When orthorhombic SnLi₂TeO₆ (No. 34) is calculated with r2SCAN, averaged at 300 K, the mean hole mass is 2.84 mₑ.
We ran r2SCAN, averaged at 300 K on rhombohedral LiSbTeO₆ (No. 146) and found that its mean hole mass is 4.15 mₑ.
We ran r2SCAN+rVV10, averaged at 300 K on LiCuThI6 (R3) and found that its mean hole mass is 2.24 mₑ.
When Li5TaO5 (C2/m) is calculated with r2SCAN, averaged at 300 K, the mean hole mass is 2.01 mₑ.